Simulation summary

We ran r²SCAN+D3(BJ) on hexagonal GePBr (P6_3mc) and found that its V/N is 23.2 Å3/atom. When trigonal niobium tungsten molybdenum selenide NbWMoSe6 (P3m1) is calculated with r²SCAN+rVV10, the lattice constant a is 3.359 angstrom, the lattice parameter c is 19.40 angstrom, the mass density is 7.417 g/cm^3 and the ⟨dNN⟩ is 2.552 angstrom. We ran r²SCAN on monoclinic intermetallic Pd5AuAgIn5 (Cm) (biaxial ε∥ = +1%, (100) plane) and found that its maximum distance from Pd to its first-shell neighbors is 2.923 angstrom and its out-of-plane strain ε⊥ for the (100) orientation is -0.864 %. When Ca2SnO4 (Pbam) is calculated with HSE, the computed minimum direct energy gap is 4.582 eV. In the lab, Ca2SnO4 (Pbam) shows a band gap of 5.05 eV. We ran GGA-PBEsol on tetragonal lithium cadmium tin sulfide Li2CdSnS4 (I-42m) and found that its direction-averaged hole mass mh (harmonic mean) is 0.570 m_0, its Voigt–Reuss–Hill shear modulus is 15.87 GPa, its VRH-averaged elastic modulus E is 42.14 GPa, its c11 is 58.33 GPa and its c12 is 41.63 GPa. When stannite copper zinc germanium selenide (uniaxial [110] strain of +3%) is calculated with r²SCAN, the lattice constant a is 5.664 angstrom, the lattice parameter c is 10.99 angstrom, the mass density is 5.476 g/cm^3, the ⟨dNN⟩ is 2.411 angstrom, the shortest bond length from Ge to its first coordination sphere is 2.415 angstrom and the maximum distance from Ge to its first-shell neighbors is 2.428 angstrom. In experiments on unstrained Cu2ZnGeSe4 (I-42m), a = 5.606 Å (reported as stannite, Cu/Zn disorder likely, X-ray diffraction). In experiments on unstrained Cu2ZnGeSe4 (tetragonal stannite, I-42m), the density is 5.5 g/cm³ (observed). We ran rev-vdW-DF2 on orthorhombic Sb2Se3 (Pnma) and found that its formation enthalpy is -0.27 eV per atom. In experiments on Sb2Se3 (Pnma), the formation enthalpy is -128.7 kJ/mol (298.15 K, weighted average of two determinations, calorimetry). We ran GGA-PBEsol on monoclinic Ga2Al3BAs6 (Cm) and found that its V/N is 21.3 Å3/atom. When tetragonal magnesium tin zinc oxide Mg3Sn2ZnO6 (P4mm) (at p = 6 GPa) is calculated with rev-vdW-DF2, the V/N is 13.6 Å3/atom. We ran PET-OMat-S (machine-learned potential) on tetragonal intermetallic Pt3Ni (P4/mmm) (uniaxial [001] strain of +0.8%) and found that its V/N is 14.5 Å3/atom. We ran r²SCAN on rhombohedral hafnium niobium oxide HfNb3O8 (R-3m) and found that its V/N is 10.4 Å3/atom. We ran GGA-PBEsol on monoclinic Sr6As3P (Cm) and found that its lattice constant a is 16.14 angstrom, its lattice parameter b is 5.181 angstrom, its lattice parameter c is 8.972 angstrom, its mass density is 4.161 g/cm^3, its ⟨dNN⟩ is 3.103 angstrom and its lattice parameter β (conventional cell) is 123.8 degrees. When Sn2SSe (P-4m2) is calculated with SevenNet-0 (machine-learned potential) (remark: doubtful: it relaxed to a cell whose proportions differ from the given one's by over 8%), the formation enthalpy is -0.14 eV per atom. When rhombohedral vanadium titanium zirconium nitride V2TiZr2N5 (R3m) (uniaxial [0001] strain of +1.5%) is calculated with vdW-DF-cx, the average DOS within approximately ±0.2 eV of the Fermi level is 0.510 states/eV per atom. We ran r²SCAN+D3(BJ) on triclinic CH8N4O4S (P-1) and found that its V/N is 8.6 Å3/atom. When tetragonal intermetallic MnFe4Al3 (P4/mmm) (uniaxial [001] strain of -2%) is calculated with r²SCAN (remark: doubtful: it relaxed to a cell whose proportions differ from the given one's by over 8%), the average DOS within approximately ±0.2 eV of the Fermi level is 0.676 states/eV per atom, the degree of spin polarisation around EF is -40.21 %, the highest spin moment of any atom is 3.126 μB, the orbital moment m_orb of the most strongly magnetic element is 0.012 μB, the strain energy Es is 0.027 meV/atom and the uniaxial tensile stress (negative in compression) is 0.324 GPa. We ran r²SCAN on cubic Li4HF3 (Pm-3m) (uniaxial [111] strain of -1.5%) and found that its computed E_gap is 8.15 eV. When As2S2Se (R-3m) is calculated with Hartree-Fock, the computed E_gap is 6.04 eV. Experiment gives As2S2Se (amorphous) an optical gap of 1.79 eV (298 K, glass; edge at 15% transmission, 0.178 cm thick (absorption about 8 cm-1), optical transmission). When cubic intermetallic CoW (Pm-3m) (in the CoFe lattice) is calculated with GGA-PBEsol, the average DOS within approximately ±0.2 eV of the Fermi level is 1.402 states/eV per atom, the ⟨vF⟩ is 4.375 10⁵ m/s and the highest spin moment of any atom is 0.000 μB. We ran r²SCAN on monoclinic cesium uranyl chloride (C2/m) (biaxial ε∥ = +4.5%, (010) plane) and found that its out-of-plane strain ε⊥ for the (010) orientation is -2.995 %. When orthorhombic hafnium zirconium tin nitride Hf4ZrSnN8 (Amm2) is calculated with GGA-PBEsol, the V/N is 11.9 Å3/atom. When monoclinic indium aluminum phosphide In3Al2P5 (C2/m) is calculated with PET-OMat-S (machine-learned potential), the V/N is 19.1 Å3/atom. We ran r²SCAN on cubic gold selenide Au2Se (Pn-3m) and found that its V/N is 28.6 Å3/atom. When orthorhombic FeMnSb2O8 (Cmmm) is calculated with PET-OMat-S (machine-learned potential) (remark: without LO-TO splitting), the highest Γ-point phonon frequency is 715 cm⁻¹.